Calculated properties

a-InGaZnO₄ model prepared by cooling at 3 K/ps, Ga atom (bonded to 4 O; 3.50 Å from the defect) at an O vacancy (charge 0; the missing O was bonded to 1 In and 2 Ga; nearest metals Ga at 1.7 Å, In at 1.9 Å, Ga at 2.4 Å, In at 3.3 Å and Ga at 3.4 Å)
functional: LAK on r²SCAN geometries
remark: such values missed their lab check; a learned potential made the glass
⁷¹Ga quadrupolar coupling constant C_Q: 16.1 MHz

4H-carborundum [P6₃mc], point defect Ruᵢ
functional: r²SCAN with HSE06 band edges
remark: a lower state may be missing
most positive stable charge state: 2 e
lowest stable charge state: -2 e

amorphous SiO2 with 4.1 OH per nm², reaction O-H* + Si2Cl6 → O-Si(SiCl3)Cl2* + HCl at a full inhibitor layer of (dimethylamino)trimethylsilane (bound by SiMe3(NMe2) + H* → SiC3H9* + C2H7N; 2.8 per nm²), less one molecule per cell,, 1.45 nm² cell, gas at 10 Pa
functional: transition-state theory on ωB97M-V//r²SCAN+rVV10
remark: not checked against measurements; one patch of a glass that a learned potential made; the slab has a lower form; with estimated vibrations
common logarithm of the net per-site reaction rate in s⁻¹ at 250 °C, competition from other reactions ignored: -7.9
common logarithm of the net per-site reaction rate in s⁻¹ at 400 °C, competition from other reactions ignored: -6.5
common logarithm of the net per-site reaction rate in s⁻¹ at 550 °C, competition from other reactions ignored: -5.5

180° domain wall parallel to (31-40) in BN (wurtzite, P6_3mc), at -2% biaxial strain transverse to the polar axis, IDB* domain wall, kink-to-kink distance 3½ cells, step carried by the kinks already present
functional: r²SCAN+rVV10
d_mean(B) inside a domain: 1.544 Å
mean bond length of B at the wall: 1.537 Å
mean boron bond length at the transition state of the moving domain wall: 1.534 Å

initially clean buckled-dimer Si(100)-p(2×2) with 13.5 F atoms added per nm², one impact of a neutral 25 eV Ar atom, incident along the normal, aimed at a point 0.1 Å from the middle of the widest gap between the top atoms, on a line that passes 1.44 Å from F 0.5 Å below the top and 0.89 Å from Si 3.5 Å below the top, slab at 0 K
functional: r²SCAN molecular dynamics
remark: not checked against measurements; one trajectory, not a mean
deflection angle of the reflected Ar from its incoming direction: 179 °

reaction Rh(acac)(CO)2* → Rh(acac)(CO)* + CO* on Rh(111) precovered with 5.1 O per nm², 1.57 nm² cell, acac: acetylacetonate
functional: r²SCAN+rVV10//rev-vdW-DF2
remark: the same calculation in rev-vdW-DF2 missed its lab check on clean surfaces' barriers; the slab's lower magnetic state isn't used
energy barrier for the surface reaction from the adsorbed initial state: 0.50 eV
transition-state energy relative to the gas-phase reactant: -2.71 eV
change in transition-state energy from the clean surface, with both energies relative to the gas: 1.01 eV

the gas-phase dissociative ionization e⁻ + GaMe2(NH3) → GaMe(NH3)⁺ + CH3 + 2 e⁻
functional: CCSD(T)//ωB97X-D3(BJ)
remark: not checked against measurements
reaction threshold energy from thermochemistry at 0 K: 8.37 eV

gas-phase reaction BH2Br → BHBr + H
functional: a collision-limit estimate on PBE0-D3(BJ) with Lindemann falloff
remark: not checked against measurements
log10 of an upper bound on the rate constant in s⁻¹ at 300 °C, in 100 Pa of N₂: -26.1

Al at the Cu/TaN coincidence phase boundary, (111) plane of Cu against the Ta-terminated (0001) plane of WC-type TaN, one impurity atom per 0.66 nm², near-coincidence match of 4:3 surface cells, in-plane rotation 30°, misfit accommodated by straining TaN -0.6% and -0.6%
functional: GGA-PBEsol
remark: not checked against measurements; an idealized interface, with no sites tried inside the TaN
impurity segregation energy from substitutional solution in bulk copper, energetically most favourable site (negative if bound): -0.10 eV

aluminium nitride [F-43m], (110) APB, translated along the interface relative to the ideal geometry
functional: LDA on r²SCAN geometries
remark: not checked against measurements
fault energy per unit area: 5990 mJ/m²

otherwise chlorine-terminated Ge(001) 2x1 surface, reaction SiH4(g) → SiH3* + H* (dissociative adsorption) at the two atoms of one dimer (bare Ge and bare Ge), slab model with a 2.56 nm² lateral cell
functional: HSE06-D3(BJ)//r²SCAN+rVV10
remark: r2SCAN+rVV10 missed its lab check on barriers; the adsorbed state is at another site
activation barrier from the adsorbed state: 0.80 eV
effective energy barrier (largest climb from any state to any later state on the path): 0.80 eV

I-substituted ZnO (P63mc, O-site dopant fraction 6.25%, dopant concentration 2.6×10²¹ cm⁻³), periodically repeated neutral dopants, lattice constants fixed at the undoped r2SCAN values, no SOC
functional: HSE06 on r²SCAN geometries
remark: not checked against measurements
EF − EC (rigid-band approximation, undoped host at the same electron concentration): 1.760 eV
density of states at the Fermi energy for a rigid-band model of the pristine host with equal electron density: 3.1e+21 per eV per cm³